{"compound": "RuPt5", "space_group": "C2/m", "method": "r2SCAN", "EFG asymmetry (Ru)": 0.48}
{"compound": "Ca3Au2Sb2", "space_group": "C2/m", "method": "r²SCAN+rVV10", "principal EFG component V_zz at the Au site [×10²¹ V/m²]": 31.3, "EFG asymmetry (Au)": 0.32, "magnitude of C_Q(Au) [MHz]": 414, "highest Au NQR frequency [MHz]": 211}
{"compound": "AgZn2GaSe4", "space_group": "I-42m", "system": "Mn(Zn), in the growth that favours it most", "method": "r²SCAN with HSE06 band edges", "remark": "further charges may be stable", "formation energy with the Fermi level at midgap [eV]": -0.01}
{"compound": "Y3Cu2Au", "space_group": "P4/mmm", "method": "r2SCAN", "principal EFG component V_zz at the Au site [×10²¹ V/m²]": -7.08, "EFG asymmetry (Au)": 0.00}
{"compound": "Mn(SO4)2", "space_group": "C2/m", "system": "at 300 K", "method": "r²SCAN+U+rVV10", "lattice heat conductivity [W/(m K)]": 5.5, "lattice thermal conductivity without isotope scattering [W/(m K)]": 5.5, "lattice thermal conductivity κ_L for 100 nm grains [W/(m K)]": 4.5, "lattice heat diffusivity [mm²/s]": 2.6, "heat-capacity-weighted anharmonic phonon linewidth as a percentage of frequency": 1.5}
{"compound": "TiMnRhSi", "space_group": "F-43m", "method": "r2SCAN", "m*_pol (electron) [m0]": 0.75}
{"compound": "Rb2Na3ReO6", "space_group": "C2/m", "system": "Rb(Na), site 2a at 0 0 0, in the growth that favours it most", "method": "r²SCAN with HSE06 band edges", "energy of formation for net charge 0 with the electron chemical potential at the VBM [eV]": 0.16}
{"compound": "V3FePd12", "space_group": "P4/mmm", "method": "r²SCAN with spin–orbit coupling", "MAE density [MJ/m³]": 0.43, "magnetic anisotropy energy (MAE) [meV per magnetic atom]": 0.16, "magnetic anisotropy field H_K [T]": 3.6, "hardness parameter κ": 2.45, "theoretical (BH)_max [kJ/m³]": 18}
{"compound": "Mg4HfPt5", "space_group": "P4/mmm", "method": "r2SCAN", "principal EFG component V_zz at the Hf site [×10²¹ V/m²]": -3.59, "magnitude of C_Q(Hf) [MHz]": 293, "highest Hf NQR frequency [MHz]": 62.7}
{"compound": "La6SiN4", "space_group": "Cmcm", "method": "r2SCAN", "principal EFG component V_zz at the Si site [×10²¹ V/m²]": 1.99, "EFG asymmetry (Si)": 0.41}
{"compound": "Ba2Ir2Ge2B", "space_group": "C2/m", "system": "193Ir Mössbauer spectrum", "method": "r2SCAN", "Ir quadrupole splitting [mm/s]": 1.25, "principal EFG component V_zz at the Ir site [×10²¹ V/m²]": 8.08, "EFG asymmetry (Ir)": 0.14}
{"compound": "Y10PdCd3", "space_group": "P6_3/mmc", "method": "r2SCAN", "interstitial electron count per f.u.": 0.94}
{"compound": "NbMnCoPt", "space_group": "Pmmm", "method": "r²SCAN with spin–orbit coupling", "MAE density [MJ/m³]": 1.53, "magnetic anisotropy energy (MAE) [meV per magnetic atom]": 0.27, "magnetic anisotropy field H_K [T]": 6.5, "hardness parameter κ": 2.33, "theoretical (BH)_max [kJ/m³]": 70}
{"compound": "Sr2MgMoO6", "space_group": "I4/m", "system": "Li(Sr), in the growth that favours it most", "method": "r²SCAN with HSE06 band edges", "energy of formation for net charge 0 with the electron chemical potential at the VBM [eV]": 2.53}
{"compound": "MoRh2Pt6", "space_group": "P4_2/mnm", "method": "r2SCAN", "EFG asymmetry (Mo)": 0.13}
{"compound": "cotunnite HfO2", "space_group": "Pnma", "system": "F on O's site, site 4c at 0.48 0.25 0.84, in the growth that favours it most", "method": "r²SCAN with HSE06 band edges", "remark": "further charges may be stable", "formation energy with the Fermi level at midgap [eV]": -1.39}